Calculated properties

Crystal; Space group; Functional; Refractive index at 589 nm (E ⊥ c); n (E ∥ c, λ = 589 nm)
FrEuBi; P4/nmm; r2SCAN+rVV10 shifted to the HSE06 gap; 2.60; 2.73